Computed values

At the BEEF-vdW level, Zr6CoIn2 in P-62m shows an average DOS within approximately ±0.4 eV of the Fermi level of 1.177 states/eV per atom.

At the TM level, neutral Fe(Si) in FeAlSi in I4mm (27-atom cell) shows an average DOS within approximately ±0.4 eV of the Fermi level of 0.252 states/eV per atom, a spin polarisation of the electronic states near the Fermi level of 5.73 %, a M_tot per cell of 9.879 μ_B and a highest spin moment of any atom of 2.269 μ_B.